IrF6···(CH3)2NNH2 reactant complex on the gas-phase protonolysis pathway to Ir(CH3N(CH3)NH)F5 + HF, quartet by r2SCAN-D4//ωB97X-D3(BJ) (remark: not checked against measurements; strong spin-orbit coupling is left out) => enthalpy at 298 K relative to the separated reactants -176.7 kJ/mol
the reactant complex of the gas-phase protolysis VCl4 + (CH3)3CNH2 → V((CH3)3CNH)Cl3 + HCl, doublet by r2SCAN-D4//ωB97X-D3(BJ) (remark: not checked against measurements) => enthalpy at 298 K relative to the separated reactants -64.9 kJ/mol